| crystal | symmetry | system | expt. | theory | remark | result |
|---|---|---|---|---|---|---|
| Zr2Nb2C3 | C2/m | - | - | r²SCAN+rVV10 | - | volume 14 Å³ per atom |
| Y4Zn3In | R-3m | - | - | r²SCAN | - | formation energy -0.4 eV per atom |
| GdAgTe2 | P-421m | temperature: 300, mass of: Ag, mass: 197.0 | - | Boltzmann equation in r²SCAN+rVV10, with Ag's mass set to 197 | - | mean width of the phonons, as a share of their frequency, at 300 K by the Boltzmann equation in r2SCAN, with one element's mass changed 5.23 %; share of the lattice thermal conductivity that is tunnelling between modes at 300 K by the Boltzmann equation in r2SCAN, with one element's mass changed 15.53 %; share of the heat-carrying phonons' scattering that is by four-phonon collisions at 300 K by the Boltzmann equation in r2SCAN, with one element's mass changed 12.5 %; free path beyond which half of the heat is carried at 300 K by the Boltzmann equation in r2SCAN, with one element's mass changed 19.9 nm |
| Ca4Ta2O9 | P-3c1 | - | - | DD-r²SCANH with spin-orbit coupling | - | calculated band gap 7.5 eV |
| AgAsO2 | Pna21 | - | - | r²SCAN | - | volume 15 Å³ per atom |
| Pr6Ni2N | C2/m | - | - | r²SCAN | 4f moments left out; the magnetic order is undecided | largest atomic moment 0.05 μB; magnetisation 0.03 T; size of the spin polarisation at Fermi level 3 %; lead of parallel spins over the best other order 1 meV per magnetic atom |
| Zn3GaAlO6 | R3m | - | - | Boltzmann equation in r²SCAN | - | share of the lattice thermal conductivity that is tunnelling between modes at 300 K by the Boltzmann equation in r2SCAN 2.00 %; ratio of the best direction's lattice thermal conductivity to the worst's at 300 K by the Boltzmann equation in r2SCAN 1.56; lattice thermal conductivity in its worst direction at 300 K by the Boltzmann equation in r2SCAN 10.21 W/(m K); mean width of the phonons, as a share of their frequency, at 300 K by the Boltzmann equation in r2SCAN 1.90 %; mean lattice thermal conductivity at 300 K by the Boltzmann equation in r2SCAN 14.02 W/(m K); mean lattice thermal conductivity in r2SCAN at 300 K in grains of 20 nm 5.51 W/(m K) |
| MgHg3S4 | I-42m | temperature: 900, bands: hse06, carriers: holes, doping: 19 | - | AMSET without the carriers' screening of phonons (r²SCAN's bands fitted to HSE06's, with spin-orbit coupling) | - | Seebeck coefficient with 10¹⁹ holes per cm³ at 900 K by AMSET 552 μV/K; peak power factor with holes at 900 K by AMSET 13.3 μW/(cm K²); peak power factor with holes at 900 K by AMSET along the best axis 13.5 μW/(cm K²); ratio of the best axis's peak power factor with holes at 900 K by AMSET to the worst axis's at that doping 1.0; peak figure of merit with holes at 900 K for an assumed lattice 0.78 |
| RbReO4 | I41/a | - | - | HSE06, with r²SCAN's spin-orbit correction | - | calculated band gap in the photodiode 5.78 eV |
| bixbyite Sc2O3 | - | - | formation enthalpy -455.4 kcal/mol, or -3.95 eV/atom (298 K) | HSE | - | formation energy -3.7 eV per atom |
| CaRhIn4 | Pmma | (001) surface | - | r²SCAN | - | work function 3.5 eV |
| BaSr4O5 | C2/m | - | - | r²SCAN | - | density 5.24 g/cm³; energy above competing phases 17 meV/atom; cohesive energy 5.26 eV/atom |
| brookite TiO2(021) surface | Pbca | - | TiO2 (phase not stated): ionisation energy 7.3 eV | r²SCAN | - | ionization potential 7.7 eV |
| Y4As3S | I4/mmm | - | - | r²SCAN | - | least plasma energy over polarisations 3.68 eV; ratio of the second-greatest to the greatest of the three principal plasma energies 1; share of sunlight that a flat surface absorbs 62 %; transmittance of daylight through a film 10 nm thick 51 %; plasmonic quality −ε1/ε2 at 633 nm 0.00; reflectance at 633 nm 28 % |
| Pr3Ni4Ge4 | Immm | - | - | r²SCAN | 4f moments left out | net magnetic moment 0.0 μB per atom |
| Hf2GaSb3 | P-4m2 | - | - | Ziman's formula (on r²SCAN's electron-phonon coupling, with PBEsol's spin-orbit correction) | - | rise of the phonon-limited resistivity with temperature at 300 K in r2SCAN, with any correction for spin-orbit coupling 0.351 % per K |